[PBEsol, for one domain at 0 K] LiHoMgWN4 [Pc, no. 7]: absolute value of the piezoelectric charge constant d33 along the c axis = 46.2 pC/N